Simulation summary

Task: estimate the LDA result for ordered W0.5Mo0.5Se2 [P-6m2, hexagonal] (under uniaxial strain of -0.75% in the [0001] direction).
Answer: cell volume per atom 19.3 Å³ per atom

Q: What does PBE give for beta-strontium dibromide [Fm-3m, cubic]?
A: The ρ_calc is 3.975 g/cm^3, the mean nearest-neighbour (NN) spacing is 3.226 Å, the a is 7.450 Å and the mean bond length between the Br site and its 4 nearest neighbours is 3.226 Å.
In experiments on SrBr2 (P4/n), the density is 4.22 g/cm³ (288 to 298 K).

Q: What does SevenNet-l3i5+D3(BJ) (machine-learned potential) give for calcium zirconium trioxide [P3m1, trigonal] ((0001)-plane biaxial strain: -2%)?
A: The minimum optical phonon frequency ω_min at the Γ point (imaginary modes negative) is 160.9 cm-1.

Task: estimate the WC result for Bi1 N1 Pb3 [Pm-3m, cubic].
Answer: cell volume per atom 25.5 Å³ per atom